orthorhombic copper zinc ruthenium oxide CuZnRuO4 (space group Imma)
functional: r2SCAN+U
mean net atomic charge of Cu from Bader analysis: 1.19 e
mean net atomic charge of Zn from Bader analysis: 1.35 e
mean net atomic charge of Ru from Bader analysis: 1.85 e
mean net atomic charge of O from Bader analysis: -1.10 e

tetragonal Hf-Ta-Fe compound HfTa2Fe3 (space group P4/mmm)
functional: r2SCAN
mean net atomic charge of Hf from Bader analysis: 1.25 e
mean net atomic charge of Ta from Bader analysis: 0.82 e
mean net atomic charge of Fe from Bader analysis: -0.96 e